{"compound": "tetragonal Al3Hf", "space_group": "I4/mmm", "system": "free-standing (112) slab, 0.7 nm thick,, D022 structure, 3 atomic layers, 300 K, current along [1-10]", "method": "PBEsol + non-self-consistent spin-orbit coupling on rescaled r2SCAN geometries", "remark": "not checked against measurements", "ballistic conductance per width [G₀/nm]": 4.44, "ballistic conductance per cross-sectional area [×10¹⁵ S/m²]": 0.489, "ratio to the bulk's ballistic conductance per area": 1.07, "ratio to the bulk's conductivity (at the same constant relaxation time)": 0.474}
{"compound": "cubic PtAl", "space_group": "P213", "system": "free-standing (100) slab, 1.22 nm thick,, 10 atomic layers, both faces Al/Pt-terminated and cut 0.92 Å above the next Al/Pt layer, with 4.2 N atoms/nm² adsorbed in an ordered layer on the top face, 300 K, current along the more conductive in-plane <100> axis", "method": "r2SCAN", "remark": "not checked against measurements; the adsorbed layer is unstable against desorbing as molecules", "ballistic conductance per width (Fermi level shifted by -0.2 eV) [G₀/nm]": 3.66, "ballistic conductance per width (Fermi level shifted by -0.1 eV) [G₀/nm]": 3.46, "ballistic conductance per width (Fermi level shifted by +0.1 eV) [G₀/nm]": 4.52, "ballistic conductance per width (Fermi level shifted by +0.2 eV) [G₀/nm]": 5.05}
{"compound": "tetragonal NbAs", "space_group": "I41md", "system": "free-standing (112) slab, 0.68 nm thick,, 6 atomic layers, unlike faces with the top one Nb-terminated, with 3.2 F atoms/nm² adsorbed in an ordered layer on the top face, 300 K, current along [11-1]", "method": "r2SCAN", "remark": "not checked against measurements; magnetic here, unlike the bulk, perhaps spuriously; functionals differ widely on its moments; very sensitive to the Fermi level", "ballistic conductance per width [G₀/nm]": 0.514, "ballistic conductance per cross-sectional area [×10¹⁵ S/m²]": 0.0586, "ratio to the bulk's ballistic conductance per area": 1.97, "ratio to the bulk's conductivity (at the same constant relaxation time)": 0.842, "share of the ballistic conductance in the majority spin channel [%]": 66}
{"compound": "cubic TaN", "space_group": "Fm-3m", "system": "free-standing (111) slab, 2.92 nm thick,, 23 atomic layers, both faces Ta-terminated, 300 K, current along [10-1]", "method": "r2SCAN", "remark": "not checked against measurements", "ballistic conductance per width (Fermi level shifted by -0.2 eV) [G₀/nm]": 35.5, "ballistic conductance per width (Fermi level shifted by -0.1 eV) [G₀/nm]": 34.6, "ballistic conductance per width (Fermi level shifted by +0.1 eV) [G₀/nm]": 35.4, "ballistic conductance per width (Fermi level shifted by +0.2 eV) [G₀/nm]": 37.9}
{"compound": "cubic TaC", "space_group": "Fm-3m", "system": "free-standing (100) slab, 0.67 nm thick,, 3 atomic layers, 300 K, current along [001]", "method": "PBEsol on rescaled r2SCAN geometries", "remark": "not checked against measurements", "ballistic conductance per width [G₀/nm]": 7.74, "ballistic conductance per cross-sectional area [×10¹⁵ S/m²]": 0.900, "ratio to the bulk's ballistic conductance per area": 0.947, "ratio to the bulk's conductivity (at the same constant relaxation time)": 0.748}
{"compound": "Cu2Al3", "space_group": "P-3m1", "system": "free-standing 0.82 nm thick (11-20) film, 4 atomic layers, 300 K, current along [1-100]", "method": "r2SCAN", "remark": "not checked against measurements", "ballistic conductance per width (Fermi level shifted by -0.2 eV) [G₀/nm]": 6.40, "ballistic conductance per width (Fermi level shifted by -0.1 eV) [G₀/nm]": 5.91, "ballistic conductance per width (Fermi level shifted by +0.1 eV) [G₀/nm]": 6.52, "ballistic conductance per width (Fermi level shifted by +0.2 eV) [G₀/nm]": 6.71}
{"compound": "tetragonal CuAl2", "space_group": "I4/mcm", "system": "free-standing (100) slab, 0.8 nm thick,, 8 atomic layers, both faces Al-terminated and cut 1.09 Å above the next Al layer, with 3.5 O atoms/nm² adsorbed in an ordered layer on the top face, 300 K, current along [001]", "method": "RPBE on rescaled r2SCAN geometries", "remark": "not checked against measurements; partly reconstructed from the ideal cut", "ballistic conductance per width [G₀/nm]": 5.04, "ballistic conductance per cross-sectional area [×10¹⁵ S/m²]": 0.479, "ratio to the bulk's ballistic conductance per area": 0.424, "ratio to the bulk's conductivity (at the same constant relaxation time)": 0.256, "ratio to the clean film's ballistic conductance (along the same crystal direction)": 0.603}
{"compound": "Os", "space_group": "P63/mmc", "system": "free-standing 3.01 nm thick (11-20) film, 22 atomic layers, 300 K, current along [1-100]", "method": "r2SCAN", "remark": "not checked against measurements; magnetic here, unlike the bulk, perhaps spuriously; functionals differ widely on its moments", "ballistic conductance per width [G₀/nm]": 24.0, "ballistic conductance per cross-sectional area [×10¹⁵ S/m²]": 0.617, "ratio to the bulk's ballistic conductance per area": 0.549, "ratio to the bulk's conductivity (at the same constant relaxation time)": 0.256, "share of the ballistic conductance in the majority spin channel [%]": 50}
{"compound": "OsSi", "space_group": "Pm-3m", "system": "free-standing 1.25 nm thick (110) film, 6 atomic layers, 300 K, current along [001]", "method": "PBEsol on rescaled r2SCAN geometries", "remark": "not checked against measurements", "ballistic conductance per width [G₀/nm]": 10.9, "ballistic conductance per cross-sectional area [×10¹⁵ S/m²]": 0.678, "ratio to the bulk's ballistic conductance per area": 1.53, "ratio to the bulk's conductivity (at the same constant relaxation time)": 0.927}
{"compound": "tetragonal Al3Zr", "space_group": "I4/mmm", "system": "free-standing (110) slab, 0.71 nm thick,, D023 structure, 5 atomic layers, both faces Al-terminated, 300 K, current along [1-1-1]", "method": "PBEsol on rescaled r2SCAN geometries", "remark": "not checked against measurements", "ballistic conductance per width [G₀/nm]": 4.59, "ballistic conductance per cross-sectional area [×10¹⁵ S/m²]": 0.504, "ratio to the bulk's ballistic conductance per area": 1.60, "ratio to the bulk's conductivity (at the same constant relaxation time)": 1.29}
{"compound": "Ta", "space_group": "Im-3m", "system": "free-standing 2.96 nm thick (111) film, 31 atomic layers, 300 K, current along [1-21]", "method": "PBEsol + non-self-consistent spin-orbit coupling on rescaled r2SCAN geometries", "remark": "not checked against measurements; functionals differ widely on its moments", "ballistic conductance per width [G₀/nm]": 29.6, "ballistic conductance per cross-sectional area [×10¹⁵ S/m²]": 0.780, "ratio to the bulk's ballistic conductance per area": 0.429, "ratio to the bulk's conductivity (at the same constant relaxation time)": 0.202}
{"compound": "Ta2Si", "space_group": "I4/mcm", "system": "free-standing 0.78 nm thick (101) film, 12 atomic layers, both faces Ta-terminated and cut 0.34 Å above the next Si layer, 300 K, current along [010]", "method": "PBEsol on rescaled r2SCAN geometries", "remark": "not checked against measurements", "ballistic conductance per width (Fermi level shifted by -0.2 eV) [G₀/nm]": 3.92, "ballistic conductance per width (Fermi level shifted by -0.1 eV) [G₀/nm]": 4.02, "ballistic conductance per width (Fermi level shifted by +0.1 eV) [G₀/nm]": 3.85, "ballistic conductance per width (Fermi level shifted by +0.2 eV) [G₀/nm]": 3.97}